Relaxed structures from a DFT study of MoH2Cp2 adsorbed on Si-terminated tetragonal MoSi2(112) precovered with 4.8 CH3 per nm²

They can include metastable forms and reference structures, such as a clean host or a free molecule. Learned potentials proposed many of the starting structures, and made any amorphous part.

A slab (C18H36Mo33Si80), relaxed in rev-vdW-DF2 with the first 64 atoms held:
167
Lattice="12.8556 0 0 -0.0108 12.8556 0 0 0 30" pbc="T T F"
Si 0.033 0.033 6
Si 6.461 0.033 6
Si 3.244 3.247 6
Si 9.672 3.247 6
Si 0.028 6.461 6
Si 6.456 6.461 6
Si 3.239 9.675 6
Si 9.667 9.675 6
Si 4.03 0.817 6.673
Si 10.458 0.817 6.673
Si 0.814 4.031 6.673
Si 7.242 4.031 6.673
Si 4.025 7.245 6.673
Si 10.453 7.245 6.673
Si 0.808 10.459 6.673
Si 7.236 10.459 6.673
Mo 1.63 1.631 7.321
Mo 8.058 1.631 7.321
Mo 4.841 4.845 7.321
Mo 11.269 4.845 7.321
Mo 1.624 8.059 7.321
Mo 8.052 8.059 7.321
Mo 4.836 11.273 7.321
Mo 11.263 11.273 7.321
Si 5.657 2.445 7.968
Si 12.085 2.445 7.968
Si 2.44 5.659 7.968
Si 8.868 5.659 7.968
Si 5.652 8.873 7.968
Si 12.079 8.873 7.968
Si 2.435 12.087 7.968
Si 8.863 12.087 7.968
Si 0.015 0.015 8.641
Si 6.443 0.015 8.641
Si 3.226 3.229 8.641
Si 9.654 3.229 8.641
Si 0.01 6.443 8.641
Si 6.438 6.443 8.641
Si 3.221 9.657 8.641
Si 9.649 9.657 8.641
Mo 4.042 0.829 9.289
Mo 10.47 0.829 9.289
Mo 0.826 4.043 9.289
Mo 7.253 4.043 9.289
Mo 4.037 7.257 9.289
Mo 10.465 7.257 9.289
Mo 0.82 10.471 9.289
Mo 7.248 10.471 9.289
Si 1.642 1.643 9.937
Si 8.069 1.643 9.937
Si 4.853 4.857 9.937
Si 11.281 4.857 9.937
Si 1.636 8.071 9.937
Si 8.064 8.071 9.937
Si 4.847 11.285 9.937
Si 11.275 11.285 9.937
Si 5.639 2.427 10.609
Si 12.066 2.427 10.609
Si 2.422 5.641 10.609
Si 8.85 5.641 10.609
Si 5.633 8.855 10.609
Si 12.061 8.855 10.609
Si 2.417 12.069 10.609
Si 8.845 12.069 10.609
Mo 6.441 0.011 11.248
Mo 0.007 6.438 11.25
Mo 0.015 0.011 11.255
Mo 3.222 3.226 11.25
Mo 9.652 3.225 11.251
Mo 6.434 6.441 11.251
Mo 3.217 9.656 11.254
Mo 9.644 9.654 11.25
Si 4.025 0.811 11.876
Si 10.453 0.811 11.876
Si 0.807 4.026 11.875
Si 7.237 4.027 11.872
Si 4.019 7.24 11.876
Si 10.444 7.237 11.871
Si 0.803 10.454 11.87
Si 7.231 10.452 11.875
Si 1.632 1.636 12.758
Si 8.066 1.637 12.763
Si 11.273 4.849 12.766
Si 4.846 4.851 12.764
Si 1.629 8.066 12.768
Si 8.056 8.064 12.766
Si 4.841 11.277 12.76
Si 11.271 11.277 12.772
Mo 5.632 2.419 13.119
Mo 12.058 2.416 13.128
Mo 2.412 5.632 13.128
Mo 8.84 5.631 13.126
Mo 5.622 8.847 13.128
Mo 12.048 8.84 13.115
Mo 2.409 12.06 13.144
Mo 8.836 12.059 13.127
Si 0.043 0.041 13.848
Si 6.474 0.046 13.832
Si 3.255 3.258 13.836
Si 9.683 3.255 13.841
Si 0.036 6.468 13.838
Si 6.463 6.471 13.841
Si 3.25 9.683 13.846
Si 9.674 9.683 13.839
Si 4 0.793 14.483
Si 10.424 0.767 14.489
Si 0.777 3.983 14.486
Si 7.203 3.989 14.481
Si 3.977 7.208 14.49
Si 10.41 7.203 14.482
Si 0.766 10.393 14.462
Si 7.181 10.431 14.486
C 10.412 0.746 16.396
C 4.156 0.897 16.38
C 0.756 3.97 16.393
C 7.184 3.971 16.388
C 3.955 7.206 16.397
C 10.394 7.187 16.389
C 0.619 10.23 16.354
C 7.164 10.414 16.393
H 0.809 9.178 16.627
H 12.439 10.472 16.646
H 4.849 1.704 16.661
H 7.431 2.958 16.747
H 6.172 4.221 16.746
H 12.608 4.257 16.748
H 10.64 6.174 16.746
H 2.934 7.429 16.748
H 9.381 7.435 16.746
H 10.618 12.58 16.748
H 9.408 1.022 16.758
H 3.177 1.088 16.841
H 11.153 1.438 16.824
H 0.96 2.95 16.755
H 1.499 4.662 16.816
H 7.903 4.688 16.811
H 4.228 6.204 16.765
H 4.651 7.947 16.819
H 11.112 7.904 16.813
H 7.45 9.411 16.751
H 6.143 10.62 16.756
H 7.855 11.158 16.816
H 4.536 12.8 16.767
H 1.31 10.876 16.908
H 1.34 0.095 17.504
H 3.296 11.152 17.617
C 1.136 0.298 18.552
C 3.446 11.013 18.684
H 2.503 2.039 19.018
H 12.347 11.672 19.042
H 2.058 9.298 19.171
H 5.047 12.531 19.178
C 1.749 1.329 19.345
C 0.148 12.476 19.359
C 2.79 10.029 19.5
C 4.375 11.743 19.503
Mo 2.239 12.131 20.217
C 0.167 0.247 20.64
C 1.135 1.288 20.631
C 3.328 10.151 20.815
C 4.293 11.194 20.817
H 2.917 0.078 21.548
H 1.375 1.936 21.468
H 12.391 12.824 21.485
H 1.497 11.413 21.556
H 3.04 9.555 21.675
H 4.865 11.526 21.677
